BLYP predicts that cubic ScZrRhCu (F-43m) ((001) biaxial strain, ε = +0.75%) has an electronic density of states near the Fermi level (within about 0.2 eV) of 0.779 states/eV per atom and an avg. Fermi velocity vF of 3.733 10⁵ m/s. SOGGA predicts that tetragonal CsAgPo (P4/nmm) (remark: without LO-TO splitting) has a highest phonon wavenumber at q = 0 (without LO–TO splitting) of 99 cm⁻¹. PET-OMat-S+D3(BJ) (machine-learned potential) gives ScBr2Cl (C2/m) a formation energy from the elements of -2.15 eV per atom. rVV10 gives monoclinic WSn3S5Se3 (Pm) a density of 5.307 g/cm³, an avg. NN distance rNN of 2.560 Å, a unit cell dimension a of 5.874 Å, a cell length b of 3.702 Å, a c of 13.49 Å and a β (conventional cell) of 91.66 degrees. HSE predicts that tetragonal Ca2Li2SeTeF2 (P4mm) has a calculated minimum direct band gap of 3.128 eV, a harmonic mean of the directional hole effective masses of 0.578 m₀, a Voigt–Reuss–Hill shear modulus of 28.01 GPa, a Hill-averaged Young's modulus of 70.65 GPa, an elastic constant C11 of 103.7 GPa and an elastic constant C12 of 19.09 GPa. HSE predicts that hexagonal BaMgOPo (P6_3mc) ((0001) biaxial strain, ε = +3%) has a unit cell dimension a of 4.582 Å, a c of 13.03 Å, a density of 5.422 g/cm³, an avg. NN distance rNN of 2.353 Å, a smallest first-neighbour distance of oxygen of 1.887 Å and a longest center-to-vertex distance in the O coordination polyhedron of 1.887 Å. GGA-PBEsol gives monoclinic Cs3At2IBr3Cl3 (Cm) (fixed Fr3At2IBr3Cl3 cell) a wavenumber of the lowest-lying optical phonon at the Brillouin zone centre (negative if imaginary) of 25.06 cm⁻¹, an orientationally averaged electronic relative permittivity εr,∞ of 3.691 and an orientationally averaged refractive index in the long-wavelength limit of 1.921. r²SCAN gives tetragonal Ca4CuZn (P4/mmm) (fixed Ca4AuZn cell) a calculated E_gap of 0.00 eV. HSE predicts that tetragonal TaAg2Al3 (P4mm) has a calculated E_gap of 0.00 eV. GGA-PBEsol predicts that monoclinic Sc4InGaN6 (P2/m) has a Voigt–Reuss–Hill shear modulus of 120.3 GPa, a Hill-averaged Young's modulus of 302.5 GPa, an isotropic Poisson ratio (VRH) of 0.257, a polycrystalline longitudinal sound velocity of 8.117 km s⁻¹ and a shear sound speed (polycrystalline) of 4.640 km s⁻¹. GGA-PBEsol predicts that cubic ScTaAl4 (F-43m) has a wavenumber of the lowest-lying optical phonon at the Brillouin zone centre (negative if imaginary) of 132.2 cm⁻¹. r²SCAN gives trigonal TiSi2C3 (P3m1) (under an applied pressure of 20 GPa) a volume of 10.3 Å³ per atom.